With HSE06, we obtain for rhombohedral BiAlO3 a computed lowest direct bandgap of 4.14 eV.

With HSE06 with spin-orbit coupling where it matters, at 300 K, we obtain for Mg2Ge3O8 (space group C2/m) a density of states effective mass for electrons mde with the HSE06 hybrid functional of 0.35 m_e.